Simulation summary

Crystal  Functional  Remark  Result
Ru3W on an amorphous HfO2 substrate  r2SCAN with HSE06 band edges  a learned potential made the glass; doubtful  hole Schottky barrier 3.542 eV
Mo3Cd on an amorphous HfO2 substrate  r2SCAN with HSE06 band edges  a learned potential made the glass; doubtful  hole Schottky barrier 4.042 eV
amorphous Ti0.9Ba0.1O1.9/GaN stack  r2SCAN with hybrid band edges  a learned potential made the glass  valence band offset (barrier for holes from GaN into Ti0.9Ba0.1O1.9) 0.814 eV
crystalline TiZrN2 on an amorphous ZrO2 substrate, interfacial oxygen 4.5 nm⁻²  r2SCAN with HSE06 band edges  a learned potential made the glass; doubtful  hole Schottky barrier 3.394 eV
crystalline Zr3ScN4 on an amorphous Al2O3 substrate, interfacial oxygen 7 nm⁻²  r2SCAN with HSE06 band edges  a learned potential made the glass; doubtful  hole Schottky barrier 3.039 eV
crystalline TiZrC2 on an amorphous HfO2 substrate  r2SCAN with HSE06 band edges  a learned potential made the glass; doubtful  hole Schottky barrier 3.236 eV
crystalline Ti3Mo on amorphous HfO2 with 4.5 O/nm² between them  r2SCAN with HSE06 band edges  a learned potential made the glass; doubtful  hole Schottky barrier 4.231 eV
Tl3Nb on an amorphous SiO2 substrate  r2SCAN with HSE06 band edges  a learned potential made the glass; doubtful  hole Schottky barrier 5.497 eV
amorphous Y0.9Si0.1O1.33N0.15/GaN stack  r2SCAN with hybrid band edges  a learned potential made the glass  valence band offset (barrier for holes from GaN into Y0.9Si0.1O1.33N0.15) 0.034 eV
amorphous Zr0.6Zn0.4O1.6 on 4H-SiC  r2SCAN with hybrid band edges  a learned potential made the glass  valence band offset (barrier for holes from 4H-SiC into Zr0.6Zn0.4O1.6) 1.809 eV
largely disordered HfIr on amorphous HfO2 with 7 O/nm² between them  r2SCAN with HSE06 band edges  a learned potential made the glass; doubtful  hole Schottky barrier 3.92 eV
amorphous Y0.7Hf0.3O1.41N0.16/4H-SiC stack  r2SCAN with hybrid band edges  a learned potential made the glass  valence band offset (barrier for holes from 4H-SiC into Y0.7Hf0.3O1.41N0.16) 1.825 eV
Zr3Nb on an amorphous ZrO2 substrate  r2SCAN with HSE06 band edges  a learned potential made the glass; doubtful  hole Schottky barrier 4.11 eV
amorphous Si0.8Ti0.2O1.71N0.19/4H-SiC stack  r2SCAN with hybrid band edges  a learned potential made the glass  valence band offset (barrier for holes from 4H-SiC into Si0.8Ti0.2O1.71N0.19) 2.382 eV
largely disordered PbPd on an amorphous Al2O3 substrate, interfacial oxygen 4.5 nm⁻²  r2SCAN with HSE06 band edges  a learned potential made the glass; doubtful  hole Schottky barrier 3.077 eV
Ni3Hf on an amorphous ZrO2 substrate  r2SCAN with HSE06 band edges  a learned potential made the glass; doubtful  hole Schottky barrier 3.893 eV